Computed values

Compound, Space group, System, Functional, Remark, Energy of substitution [eV]
eulytine (Bi4Si3O12), -, "hafnium substitutional on bismuth, 1 in 8", SevenNet-l3i5 (machine-learned potential), -, -5.18
CaFeIrP2, I-4m2, "antimony substitutional on phosphorus, 1 in 10", r2SCAN+SOC, "doubtful: the cells may differ in a second way, such as a distortion that only some of them made, so their differences needn't come from the stated change", 1.68